formula & symmetry & case & method & remark & result \\
\hline
P21/c monoclinic phase of Hf0.5Zr0.5O2 with Si dopants on 6.25% of cation sites and Ce co-dopants on 6.25% & - & stress-free, one quasi-random Hf14Zr14Si2Ce2O64 cell & r2SCAN & not checked against measurements; the monoclinic phase is strongly distorted & calculated band gap (counting any defect levels) 2.4 eV \\
monoclinic zirconium dioxide & P2_1/c, no. 14 & Sc_Zr–Nb_Zr pair, charge +1, spin 1/2, about C1 symmetry, nucleus: Zr with 7 O at 2.06 to 2.26 Å, 2.26 Å from the atom with the most spin & HSE06 & a lower, rearranged state exists; the isotropic part is numerically unsure by about 3 MHz; the isotropic part lacks core polarization & principal ⁹¹Zr hyperfine value (smallest in size) 9.25 MHz; principal ⁹¹Zr hyperfine value (middle in size) 9.93 MHz; principal ⁹¹Zr hyperfine value (largest in size) 10.9 MHz \\